Relaxed structures from a DFT study of interstitial H near the interface of Si3N4 on the polar faces of GaN

They can include metastable forms and reference structures, such as a clean host or a free molecule. Learned potentials proposed many of the starting structures, and made any amorphous part.

A periodic cell (Ga75H22N146Si50, charge +1), relaxed in r2SCAN:
293
Lattice="11.4786 0 0 -0.4415 11.4701 0 -0.2932 -0.2245 23.9293" pbc="T T T"
H 7.244 10.302 0.03
N 10.168 1.225 0.447
N 0.034 6.626 0.548
N 9.188 4.399 0.686
N 1.693 0.43 0.831
N 6.997 1.962 0.791
N 3.844 2.715 0.847
N 0.766 3.562 0.846
N 6.137 4.979 0.77
N 2.172 8.855 0.835
N 10.545 9.633 0.787
N 4.308 11.091 0.795
N 3.061 5.775 0.855
N 8.309 7.352 0.93
N 5.269 8.077 0.896
N 7.424 10.402 1.017
Ga 8.74 2.494 1.261
Ga 9.239 10.967 1.328
Ga 0.411 1.672 1.37
Ga 5.7 3.168 1.419
Ga 10.952 4.869 1.431
Ga 4.753 6.261 1.422
Ga 1.791 7.027 1.373
Ga 10.137 7.841 1.359
Ga 0.847 10.183 1.393
Ga 6.541 0.275 1.464
Ga 3.372 0.903 1.468
Ga 2.589 4.089 1.475
Ga 7.852 5.558 1.468
Ga 3.921 9.334 1.502
Ga 7.003 8.611 1.565
N 0.361 1.739 3.34
N 8.8 2.503 3.271
N 10.97 4.831 3.344
N 10.11 7.846 3.314
N 9.225 10.937 3.301
N 6.538 0.197 3.408
N 3.476 0.948 3.41
N 5.659 3.258 3.372
N 2.574 4.003 3.411
N 7.879 5.548 3.383
N 4.817 6.316 3.386
N 1.696 7.088 3.352
N 3.913 9.364 3.415
N 0.819 10.124 3.362
N 7.006 8.611 3.466
Ga 1.685 0.449 3.998
Ga 10.096 1.236 3.997
Ga 7.017 1.996 3.97
Ga 3.905 2.735 4.034
Ga 0.807 3.508 4.003
Ga 9.213 4.266 3.989
Ga 6.105 5.029 4.024
Ga 3.027 5.807 3.991
Ga -0.048 6.601 4.021
Ga 8.355 7.334 4.021
Ga 2.124 8.861 4.025
Ga 10.536 9.647 3.981
Ga 7.46 10.426 4.012
Ga 5.233 8.082 4.062
Ga 4.347 11.157 4.061
N 7.011 1.988 5.935
N 9.217 4.274 5.936
N 10.532 9.648 5.938
N 1.69 0.458 5.965
N 10.096 1.225 5.958
N 3.905 2.744 5.981
N 0.812 3.51 5.956
N 6.117 5.033 5.963
N 3.024 5.806 5.951
N -0.064 6.583 5.964
N 8.346 7.344 5.959
N 5.229 8.096 5.993
N 2.132 8.876 5.971
N 7.457 10.415 5.961
N 4.345 11.161 6.002
Ga 6.563 0.209 6.6
Ga 3.448 0.967 6.624
Ga 0.382 1.732 6.627
Ga 8.766 2.493 6.59
Ga 5.676 3.245 6.595
Ga 2.579 4.024 6.602
Ga 10.982 4.788 6.592
Ga 7.887 5.553 6.565
Ga 4.787 6.3 6.6
Ga 1.714 7.086 6.595
Ga 10.106 7.879 6.601
Ga 7.007 8.625 6.577
Ga 3.897 9.371 6.612
Ga 0.811 10.152 6.623
Ga 9.219 10.912 6.611
N 8.761 2.498 8.541
N 5.669 3.238 8.546
N 10.994 4.791 8.544
N 7.882 5.567 8.501
N 4.79 6.289 8.546
N 1.718 7.09 8.536
N 10.111 7.907 8.55
N 6.999 8.629 8.519
N 6.55 0.196 8.561
N 3.447 0.97 8.579
N 0.391 1.73 8.6
N 2.578 4.02 8.56
N 3.894 9.359 8.551
N 0.819 10.153 8.595
N 9.217 10.912 8.57
Ga 9.206 4.302 9.127
Ga -0.054 6.602 9.134
Ga 8.337 7.356 9.118
Ga 5.237 8.083 9.134
Ga 10.089 1.23 9.196
Ga 6.995 1.98 9.188
Ga 3.899 2.754 9.216
Ga 0.834 3.516 9.241
Ga 6.131 5.019 9.154
Ga 3.015 5.801 9.195
Ga 2.135 8.861 9.217
Ga 7.446 10.399 9.182
Ga 4.32 11.144 9.169
Ga 1.71 0.447 9.284
Ga 10.547 9.682 9.279
N 8.347 7.38 11.034
N 10.067 1.247 11.138
N 9.198 4.342 11.052
N 6.142 4.989 11.105
N 3.006 5.802 11.142
N -0.062 6.636 11.055
N 5.248 8.048 11.072
N 4.278 11.098 11.108
N 6.994 1.962 11.158
N 3.897 2.762 11.175
N 0.827 3.531 11.241
N 2.146 8.835 11.177
N 7.432 10.396 11.151
N 1.724 0.436 11.276
N 10.555 9.746 11.315
Ga 10.959 4.869 11.648
Ga 6.479 0.154 11.706
Ga 8.774 2.566 11.696
Ga 7.871 5.625 11.708
Ga 4.797 6.253 11.696
Ga 10.092 7.901 11.726
Ga 7 8.591 11.694
Ga 3.935 9.285 11.73
Ga 5.672 3.224 11.77
Ga 1.673 7.049 11.799
Ga 3.5 0.971 11.854
Ga 0.351 1.718 11.855
Ga 2.601 4.056 11.92
Ga 9.127 11.003 11.858
Ga 0.926 10.108 11.992
H 0.207 1.529 13.395
N 6.094 -0.03 13.536
H 3.838 1.144 13.454
N 8.939 2.953 13.551
N 10.79 5.2 13.585
N 8.077 5.778 13.627
N 5.005 6.101 13.597
N 9.997 7.822 13.629
N 6.983 8.286 13.588
N 1.4 7.12 13.727
N 4.06 8.68 13.728
N 2.945 4.271 13.801
N 9.015 -0.001 13.928
N 5.573 3.137 13.86
H -0.017 4.535 13.997
N 1.563 9.813 13.956
H 6.544 3.378 14.091
Si 9.143 4.574 14.077
Si 8.398 7.418 14.136
H 4.266 9.621 14.101
Si 5.497 7.608 14.177
Si 4.553 4.645 14.347
Si -0.22 6.834 14.256
H 0.434 2.663 14.447
Si 2.386 8.332 14.437
Si 5.561 1.312 14.537
H 9.312 10.97 14.474
Si 6.951 11.171 14.605
Si 8.815 1.714 14.706
N 0.545 3.39 15.16
Si 0.868 10.592 15.236
N 7.23 1.367 15.263
Si 2.168 3.899 15.264
N 1.514 0.791 15.514
N 9.196 4.334 15.747
N 10.647 10.65 15.665
N 8.463 7.85 15.849
N 4.642 0.439 15.9
N 10.077 1.84 15.913
N 3.358 2.728 15.852
N 5.702 7.635 15.895
N 6.588 10.169 15.921
N -0.386 6.789 16.016
N 4.702 4.825 16.085
N 2.821 8.033 16.13
Si 10.602 3.463 16.17
Si -0.116 0.812 16.271
Si 3.015 1.165 16.28
H 9.03 5.124 16.355
N 1.946 5.254 16.402
Si 7.039 8.585 16.431
Si 9.793 7.571 16.885
Si 4.391 7.896 16.887
N 1.246 10.004 16.898
Si 5.276 10.864 16.902
H 6.412 2.042 17.04
Si 4.537 3.33 16.973
Si 3.441 5.373 17.199
Si 0.493 5.755 17.151
Si -0.408 10.2 17.283
Si 2.529 9.169 17.458
N 4.244 9.562 17.517
N 11.068 4.213 17.614
N 5.697 2.348 17.709
H 6.8 6.037 17.84
N 2.591 1.329 17.935
N 10.272 8.908 17.921
N -0.159 0.312 17.996
N 9.387 6.431 18.091
N 4.051 6.686 18.1
N 7.077 8.765 18.15
N 6.855 0.11 18.172
N 3.495 3.988 18.199
H 2.01 0.603 18.327
H 8.751 2.128 18.644
N 0.591 6.782 18.601
Si 7.916 5.983 18.797
Si 2.668 2.715 18.934
Si 7.376 10.355 18.878
Si 10.059 3.878 19.049
Si 5.928 1.278 19.14
N 9.641 2.199 19.133
N 8.357 4.422 19.34
Si 10.363 0.679 19.423
Si 10.547 6.503 19.376
N 2.274 8.796 19.364
N 8.984 10.659 19.509
H 3.282 8.64 19.583
Si 10.102 9.275 19.618
Si 6.497 8.123 19.71
Si 4.289 6.234 19.818
N 4.991 -0.06 19.962
N 1.285 2.999 19.962
Si 1.569 7.178 19.986
N 3.809 2.303 20.127
N 10.931 4.97 20.071
N 5.435 4.891 20.162
N 4.872 7.932 20.246
N 2.57 5.822 20.279
N 7.487 6.862 20.25
N 9.897 7.767 20.326
N 6.649 9.749 20.328
N 6.402 2.466 20.366
Si 7.128 4.021 20.446
N 2.161 0.318 20.537
N 0.026 9.861 20.497
Si 1.105 4.607 20.628
Si 1.744 10.087 20.635
Si 3.795 0.754 20.811
Si 4.9 3.363 20.762
Si 4.847 9.799 20.837
H -0.34 10.69 21.003
N 11.003 0.897 21.14
Si 1.131 1.589 21.07
Si 8.69 7.363 21.479
H 0.154 8.211 21.515
N 0.703 7.354 21.572
N 3.168 9.871 21.683
Si 7.292 10.097 21.932
N 8.377 0.283 22.149
N 7.368 4.29 22.177
N 0.767 4.816 22.328
N 8.218 8.742 22.326
N 4.523 3.636 22.416
N 9.546 6.015 22.361
N 5.557 10.172 22.425
H 7.58 0.814 22.523
N 4.093 0.942 22.483
Si 9.816 1.244 22.518
N 1.682 2.299 22.542
N 10.131 3.018 22.517
H 5.508 6.112 22.562
Si -0.171 6.22 22.673
Si 8.972 4.38 22.845
Si 5.794 4.716 22.957
Si 4.071 10.84 22.99
Si 3.435 2.408 23.061
Si 0.383 3.34 23.061
H 1.939 8.627 23.743
H 10.178 9.394 23.696
H 7.961 7.277 23.85
H 5.012 7.9 23.805

A periodic cell (Ga75H22N146Si50, charge +1), relaxed in r2SCAN:
293
Lattice="11.4786 0 0 -0.4415 11.4701 0 -0.2932 -0.2245 23.9293" pbc="T T T"
H 7.282 10.277 0.044
N 10.16 1.213 0.446
N 0.043 6.618 0.547
N 9.193 4.392 0.687
N 1.69 0.419 0.829
N 7.002 1.948 0.783
N 3.847 2.692 0.821
N 0.771 3.549 0.837
N 6.153 4.971 0.788
N 2.177 8.847 0.834
N 10.548 9.625 0.788
N 4.299 11.101 0.775
N 3.071 5.765 0.854
N 8.315 7.347 0.933
N 5.274 8.065 0.92
N 7.435 10.391 1.032
Ga 8.742 2.489 1.264
Ga 9.246 10.959 1.341
Ga 0.409 1.663 1.365
Ga 5.701 3.154 1.412
Ga 10.962 4.861 1.425
Ga 4.76 6.247 1.434
Ga 1.798 7.016 1.373
Ga 10.146 7.83 1.358
Ga 0.849 10.174 1.397
Ga 6.544 0.263 1.463
Ga 3.367 0.899 1.467
Ga 2.596 4.074 1.46
Ga 7.865 5.553 1.479
Ga 3.926 9.336 1.495
Ga 7.011 8.602 1.581
N 0.362 1.733 3.337
N 8.802 2.498 3.272
N 10.976 4.825 3.341
N 10.115 7.842 3.316
N 9.231 10.932 3.31
N 6.54 0.191 3.407
N 3.478 0.944 3.408
N 5.662 3.251 3.367
N 2.58 3.995 3.401
N 7.886 5.544 3.392
N 4.821 6.309 3.395
N 1.702 7.083 3.353
N 3.918 9.363 3.411
N 0.823 10.119 3.364
N 7.012 8.606 3.478
Ga 1.687 0.445 3.999
Ga 10.1 1.233 4.001
Ga 7.019 1.991 3.971
Ga 3.908 2.73 4.033
Ga 0.813 3.502 4
Ga 9.221 4.261 3.991
Ga 6.111 5.022 4.027
Ga 3.03 5.799 3.992
Ga -0.043 6.596 4.021
Ga 8.363 7.33 4.03
Ga 2.13 8.857 4.025
Ga 10.541 9.641 3.987
Ga 7.465 10.422 4.018
Ga 5.235 8.079 4.065
Ga 4.349 11.154 4.063
N 7.014 1.987 5.936
N 9.223 4.273 5.939
N 10.536 9.647 5.943
N 1.693 0.457 5.966
N 10.1 1.224 5.961
N 3.908 2.743 5.981
N 0.816 3.509 5.954
N 6.121 5.031 5.965
N 3.026 5.804 5.952
N -0.06 6.582 5.965
N 8.351 7.344 5.966
N 5.231 8.096 5.995
N 2.136 8.876 5.972
N 7.461 10.415 5.965
N 4.348 11.16 6.003
Ga 6.565 0.209 6.604
Ga 3.451 0.967 6.626
Ga 0.386 1.732 6.63
Ga 8.77 2.492 6.593
Ga 5.679 3.244 6.597
Ga 2.582 4.023 6.604
Ga 10.987 4.788 6.595
Ga 7.891 5.552 6.568
Ga 4.789 6.299 6.602
Ga 1.718 7.086 6.598
Ga 10.111 7.877 6.608
Ga 7.01 8.624 6.58
Ga 3.899 9.371 6.616
Ga 0.816 10.151 6.628
Ga 9.223 10.911 6.615
N 8.764 2.501 8.544
N 5.672 3.242 8.548
N 10.997 4.796 8.547
N 7.886 5.571 8.504
N 4.792 6.294 8.548
N 1.721 7.096 8.539
N 7.002 8.632 8.522
N 6.552 0.199 8.565
N 3.45 0.974 8.581
N 0.395 1.732 8.603
N 2.58 4.024 8.562
N 10.115 7.91 8.557
N 3.895 9.363 8.555
N 0.823 10.156 8.6
N 9.221 10.914 8.575
Ga 9.21 4.306 9.131
Ga -0.049 6.606 9.143
Ga 8.339 7.36 9.123
Ga 5.239 8.089 9.138
Ga 10.092 1.232 9.199
Ga 6.998 1.984 9.191
Ga 3.902 2.758 9.216
Ga 0.836 3.519 9.244
Ga 6.134 5.024 9.155
Ga 3.016 5.807 9.197
Ga 2.137 8.865 9.227
Ga 7.45 10.401 9.187
Ga 4.322 11.147 9.173
Ga 1.714 0.45 9.29
Ga 10.552 9.685 9.286
N 8.348 7.388 11.04
N 10.07 1.251 11.14
N 9.2 4.349 11.055
N 6.144 4.998 11.105
N 3.006 5.813 11.143
N -0.056 6.645 11.065
N 5.248 8.061 11.076
N 4.279 11.104 11.112
N 6.996 1.969 11.162
N 3.9 2.77 11.176
N 0.826 3.535 11.242
N 2.147 8.844 11.188
N 7.436 10.401 11.155
N 1.73 0.442 11.286
N 10.561 9.753 11.323
Ga 6.483 0.16 11.706
Ga 8.778 2.573 11.697
Ga 10.961 4.877 11.653
Ga 7.873 5.633 11.713
Ga 4.799 6.266 11.691
Ga 10.094 7.908 11.734
Ga 7.001 8.597 11.703
Ga 3.934 9.293 11.746
Ga 5.676 3.235 11.771
Ga 1.679 7.06 11.82
Ga 3.508 0.98 11.851
Ga 0.352 1.722 11.862
Ga 2.599 4.064 11.914
Ga 9.132 11.007 11.863
Ga 0.931 10.116 12.014
H 0.211 1.52 13.4
N 6.09 -0.031 13.534
H 3.881 1.17 13.462
N 8.953 2.958 13.55
N 10.792 5.213 13.588
N 8.077 5.785 13.633
N 5.003 6.123 13.587
N 9.992 7.833 13.636
N 6.978 8.294 13.598
N 1.402 7.143 13.749
N 4.055 8.694 13.749
N 2.935 4.286 13.79
N 9.019 -0.001 13.932
N 5.571 3.159 13.857
H -0.017 4.547 14.003
N 1.57 9.835 13.979
H 6.54 3.402 14.095
Si 9.147 4.581 14.077
Si 8.394 7.426 14.146
H 4.265 9.637 14.115
Si 5.487 7.623 14.191
Si 4.541 4.672 14.329
Si -0.221 6.848 14.263
H 0.437 2.657 14.448
Si 5.544 1.322 14.516
Si 2.385 8.352 14.481
H 9.314 10.968 14.478
Si 6.949 11.177 14.602
Si 8.819 1.717 14.702
N 7.226 1.375 15.245
N 0.541 3.395 15.15
Si 2.162 3.911 15.256
Si 0.884 10.605 15.271
N 1.503 0.81 15.549
N 9.194 4.332 15.745
N 10.657 10.641 15.69
N 3.364 2.749 15.841
N 4.64 0.466 15.908
N 10.071 1.834 15.922
N 5.681 7.657 15.912
N 8.457 7.863 15.861
N 6.579 10.172 15.915
N -0.394 6.794 16.016
N 4.679 4.875 16.057
Si 10.6 3.457 16.165
N 2.817 8.057 16.183
Si -0.133 0.8 16.302
Si 3.008 1.196 16.298
H 9.043 5.124 16.355
N 1.933 5.255 16.397
Si 7.028 8.589 16.437
H 6.479 2.156 16.872
Si 4.548 3.383 16.934
Si 9.796 7.583 16.891
Si 4.381 7.934 16.924
N 1.268 10.023 16.92
Si 5.269 10.876 16.874
Si 0.479 5.743 17.149
Si 3.433 5.414 17.18
Si -0.388 10.187 17.309
N 5.812 2.481 17.589
N 11.057 4.198 17.612
Si 2.494 9.154 17.599
N 4.245 9.602 17.579
H 6.802 6.039 17.821
N 10.27 8.91 17.948
N -0.186 0.292 18.029
N 2.594 1.389 17.953
N 6.884 0.134 18.137
N 9.393 6.427 18.077
N 4.062 6.695 18.119
N 3.518 4.016 18.186
N 7.029 8.761 18.168
H 2.023 0.655 18.349
H 8.797 2.111 18.524
N 0.593 6.734 18.588
Si 7.928 5.965 18.767
Si 2.63 2.783 18.939
Si 7.296 10.348 18.921
Si 6.028 1.429 18.983
N 9.612 2.178 19.133
Si 10.056 3.857 19.053
H 4.376 10.875 19.169
N 8.345 4.407 19.317
N 2.126 8.81 19.339
Si 10.319 0.655 19.442
Si 10.554 6.495 19.364
N 8.91 10.632 19.555
N 4.906 0.282 19.667
Si 6.489 8.067 19.704
Si 10.083 9.273 19.65
Si 4.241 6.145 19.811
N 1.189 2.994 19.922
Si 1.596 7.225 19.94
N 10.896 4.966 20.078
N 5.427 4.882 20.171
N 7.508 6.831 20.228
N 3.632 2.455 20.272
N 6.369 2.499 20.309
N 2.536 5.796 20.262
N 9.903 7.747 20.324
Si 7.111 4.053 20.431
N 4.902 7.725 20.364
N 6.478 9.712 20.352
N 2.157 0.282 20.522
Si 1.071 4.61 20.615
N -0.029 9.871 20.575
Si 1.714 10.031 20.552
Si 3.756 0.84 20.739
Si 4.885 3.375 20.781
Si 1.109 1.573 21.044
N 10.968 0.895 21.143
H -0.382 10.68 21.105
Si 4.772 9.245 21.154
Si 8.7 7.334 21.466
H 0.169 8.204 21.52
N 0.717 7.345 21.565
N 3.19 9.822 21.652
Si 7.259 10.064 21.92
N 8.326 0.252 22.172
N 7.376 4.279 22.168
N 0.76 4.8 22.323
N 8.193 8.717 22.284
N 4.136 0.922 22.409
N 9.549 6.007 22.369
Si 9.791 1.229 22.521
N 1.679 2.274 22.523
N 10.122 3.003 22.52
N 4.572 3.616 22.451
N 5.536 9.997 22.538
H 7.551 0.779 22.598
H 5.532 6.101 22.582
Si -0.158 6.218 22.663
Si 8.979 4.371 22.842
Si 3.446 2.392 23.028
Si 0.383 3.32 23.05
Si 5.82 4.705 22.977
Si 4.075 10.84 22.967
H 1.925 8.613 23.742
H 10.193 9.394 23.696
H 5.038 7.881 23.833
H 7.963 7.261 23.852

A periodic cell (Ga75H22N146Si50, charge -1), relaxed in r2SCAN:
293
Lattice="11.4786 0 0 -0.4415 11.4701 0 -0.2932 -0.2245 23.9293" pbc="T T T"
H 7.244 10.268 0.044
N 10.152 1.21 0.463
N 0.019 6.605 0.536
N 9.172 4.383 0.684
N 6.994 1.94 0.807
N 3.845 2.675 0.804
N 0.756 3.543 0.835
N 6.128 4.953 0.767
N 2.159 8.834 0.842
N 10.53 9.617 0.787
N 4.287 11.072 0.824
N 1.676 0.414 0.861
N 3.054 5.75 0.862
N 8.294 7.337 0.934
N 5.255 8.059 0.911
N 7.408 10.385 1.033
Ga 8.735 2.479 1.253
Ga 1.776 7.008 1.343
Ga 10.125 7.819 1.34
Ga 9.223 10.953 1.322
Ga 6.51 0.25 1.448
Ga 0.394 1.661 1.361
Ga 5.681 3.143 1.394
Ga 2.589 4.048 1.432
Ga 10.945 4.855 1.408
Ga 4.749 6.241 1.403
Ga 0.838 10.158 1.383
Ga 3.366 0.886 1.459
Ga 7.839 5.542 1.455
Ga 3.902 9.314 1.513
Ga 6.988 8.594 1.567
N 0.346 1.727 3.342
N 8.789 2.49 3.275
N 10.96 4.816 3.334
N 1.685 7.071 3.343
N 10.099 7.831 3.309
N 9.212 10.922 3.305
N 6.525 0.182 3.408
N 3.464 0.935 3.413
N 5.645 3.243 3.364
N 2.566 3.982 3.39
N 7.868 5.534 3.38
N 4.808 6.3 3.382
N 3.901 9.346 3.432
N 0.806 10.106 3.366
N 6.994 8.597 3.474
Ga 1.673 0.435 3.984
Ga 10.083 1.222 3.993
Ga 7.004 1.981 3.955
Ga 3.893 2.72 4.025
Ga 0.799 3.496 3.987
Ga 9.205 4.253 3.978
Ga 6.094 5.012 4.013
Ga 3.016 5.787 3.966
Ga -0.058 6.586 4.007
Ga 8.345 7.319 4.013
Ga 2.111 8.842 4.019
Ga 10.522 9.631 3.974
Ga 7.447 10.414 4.007
Ga 5.221 8.064 4.061
Ga 4.335 11.144 4.057
N 6.999 1.978 5.931
N 0.802 3.501 5.947
N 9.208 4.264 5.933
N 3.013 5.793 5.94
N 10.518 9.636 5.937
N 1.678 0.446 5.961
N 10.083 1.213 5.959
N 3.894 2.733 5.977
N 6.107 5.021 5.958
N -0.074 6.572 5.958
N 8.336 7.333 5.957
N 5.219 8.084 5.997
N 2.12 8.863 5.97
N 7.445 10.405 5.962
N 4.334 11.15 6.003
Ga 6.55 0.2 6.6
Ga 3.436 0.956 6.621
Ga 0.371 1.722 6.618
Ga 8.754 2.483 6.585
Ga 5.665 3.233 6.59
Ga 2.569 4.013 6.596
Ga 10.973 4.779 6.586
Ga 7.876 5.543 6.559
Ga 4.774 6.287 6.596
Ga 1.704 7.074 6.588
Ga 10.096 7.866 6.599
Ga 6.997 8.616 6.575
Ga 3.884 9.362 6.61
Ga 0.799 10.139 6.617
Ga 9.207 10.9 6.611
N 8.749 2.493 8.539
N 5.657 3.231 8.542
N 10.985 4.785 8.539
N 7.871 5.561 8.496
N 4.78 6.284 8.544
N 1.709 7.084 8.531
N 10.102 7.897 8.549
N 6.991 8.625 8.52
N 3.881 9.355 8.549
N 6.537 0.192 8.562
N 3.436 0.962 8.576
N 0.379 1.723 8.59
N 2.569 4.012 8.555
N 0.807 10.139 8.587
N 9.205 10.902 8.572
Ga 9.197 4.299 9.125
Ga -0.06 6.596 9.138
Ga 8.326 7.35 9.119
Ga 5.225 8.083 9.133
Ga 10.079 1.222 9.193
Ga 6.983 1.975 9.193
Ga 3.889 2.744 9.221
Ga 0.824 3.507 9.238
Ga 6.122 5.011 9.154
Ga 3.003 5.794 9.193
Ga 2.125 8.855 9.224
Ga 7.432 10.397 9.194
Ga 4.309 11.139 9.183
Ga 1.695 0.434 9.278
Ga 10.538 9.673 9.286
N 9.192 4.346 11.048
N 8.338 7.377 11.033
N 10.056 1.239 11.131
N 6.136 4.984 11.103
N 2.997 5.801 11.136
N -0.063 6.633 11.058
N 5.239 8.059 11.066
N 4.267 11.098 11.117
N 1.696 0.418 11.246
N 6.985 1.966 11.161
N 3.888 2.754 11.174
N 0.818 3.523 11.234
N 2.139 8.832 11.183
N 7.414 10.403 11.161
N 10.547 9.736 11.315
Ga 6.457 0.167 11.74
Ga 8.771 2.567 11.689
Ga 10.956 4.866 11.654
Ga 7.862 5.626 11.72
Ga 4.792 6.265 11.676
Ga 10.085 7.894 11.734
Ga 6.994 8.592 11.698
Ga 0.344 1.703 11.849
Ga 5.657 3.218 11.784
Ga 1.672 7.05 11.822
Ga 3.924 9.289 11.758
Ga 3.461 0.958 11.879
Ga 2.593 4.05 11.919
Ga 9.121 10.994 11.871
Ga 0.923 10.103 12.021
H 3.595 1.081 13.439
H 0.22 1.516 13.388
N 8.988 2.947 13.534
N 6.081 0.036 13.575
N 10.799 5.204 13.587
N 8.085 5.777 13.637
N 5.015 6.137 13.558
N 9.996 7.82 13.631
N 6.99 8.294 13.586
N 1.403 7.126 13.742
N 4.059 8.695 13.748
N 2.928 4.304 13.789
N 9.06 -0.046 13.906
N 5.587 3.169 13.885
H -0.005 4.541 14.004
N 1.57 9.808 13.979
H 6.557 3.456 14.075
Si 9.159 4.57 14.076
H 4.256 9.633 14.132
Si 8.399 7.429 14.161
Si 5.499 7.63 14.191
Si 4.525 4.709 14.32
Si -0.216 6.841 14.27
H 0.472 2.671 14.453
Si 2.384 8.329 14.502
H 9.351 10.921 14.46
Si 6.973 11.165 14.606
Si 5.695 1.385 14.662
Si 8.901 1.685 14.673
N 7.348 1.358 15.243
N 0.571 3.407 15.156
Si 2.193 3.92 15.284
Si 0.936 10.601 15.288
N 1.572 0.812 15.519
N 9.196 4.317 15.746
N 10.71 10.655 15.697
N 3.429 2.768 15.832
N 10.14 1.828 15.877
N 5.702 7.652 15.896
N 8.467 7.887 15.863
N 6.584 10.189 15.925
N 4.725 0.548 15.975
N 4.636 4.958 16.021
N -0.392 6.79 16.015
Si 10.618 3.451 16.165
N 2.788 8.008 16.184
Si -0.059 0.816 16.285
Si 3.064 1.217 16.302
H 9.079 5.126 16.345
N 1.932 5.22 16.46
Si 7.028 8.613 16.457
H 7.026 3.304 16.861
Si 4.665 3.452 16.863
Si 9.814 7.619 16.9
Si 4.372 7.914 16.888
N 1.311 10.03 16.938
Si 5.283 10.883 16.965
Si 3.434 5.395 17.232
Si 0.474 5.747 17.173
N 6.205 2.912 17.304
Si -0.344 10.22 17.33
N 4.25 9.568 17.469
N 11.049 4.195 17.612
Si 2.532 9.166 17.661
H 6.827 6.064 17.797
N 2.574 1.379 17.927
N -0.127 0.358 18.01
N 10.304 8.94 17.952
N 9.407 6.462 18.077
N 4.071 6.693 18.12
N 6.867 0.181 18.169
N 3.624 3.953 18.179
N 7.035 8.812 18.163
H 2.007 0.644 18.324
H 4.803 1.423 18.443
Si 6.2 1.742 18.605
N 0.585 6.748 18.589
Si 7.931 6.04 18.77
Si 7.349 10.411 18.937
Si 2.728 2.721 18.957
Si 10.045 3.892 19.042
N 9.623 2.217 19.157
N 8.368 4.488 19.341
Si 10.378 0.693 19.427
Si 10.554 6.521 19.391
N 2.118 8.797 19.381
N 8.99 10.7 19.506
H 8.719 2.204 19.627
Si 6.462 8.168 19.743
Si 10.105 9.309 19.668
Si 4.26 6.245 19.844
N 1.306 3.008 19.948
Si 1.588 7.233 19.95
N 4.167 10.846 19.985
N 6.457 2.562 20.143
N 10.924 4.975 20.068
N 3.76 2.26 20.228
N 5.403 4.9 20.2
N 7.46 6.864 20.228
N 2.545 5.812 20.253
N 9.857 7.776 20.326
N 4.869 7.851 20.338
N 6.69 9.744 20.348
Si 7.089 4.164 20.412
N 2.139 0.28 20.552
Si 1.111 4.616 20.604
N -0.017 9.857 20.611
Si 3.832 0.625 20.71
Si 4.926 3.301 20.721
Si 1.765 10.029 20.65
Si 4.516 9.51 20.957
Si 1.151 1.562 21.064
H -0.365 10.676 21.123
N 10.987 0.91 21.162
N 0.668 7.315 21.543
Si 8.656 7.358 21.478
H 0.173 8.21 21.521
N 2.95 9.612 21.979
Si 7.178 10.029 21.95
N 8.331 0.236 22.198
N 7.357 4.287 22.161
N 0.755 4.794 22.317
N 4.108 0.834 22.433
N 4.599 3.53 22.404
N 9.526 5.997 22.356
N 8.144 8.683 22.384
Si 9.791 1.212 22.511
N 1.684 2.273 22.545
N 10.106 2.998 22.529
N 5.449 9.98 22.466
H 7.558 0.772 22.614
H 5.458 6.072 22.579
Si -0.186 6.203 22.632
Si 8.963 4.367 22.83
Si 5.785 4.679 22.943
Si 3.459 2.313 22.992
Si 0.382 3.314 23.038
Si 3.975 10.725 22.999
H 1.977 8.66 23.748
H 10.167 9.38 23.695
H 5 7.929 23.822
H 7.942 7.301 23.854
